Simulation summary

Formula	Symmetry	Method	Calculated minimum direct band gap [eV]	Calculated SOC-corrected band gap [eV]
GaGeO3	P21/c	HSE06 hybrid DFT	3.87	3.77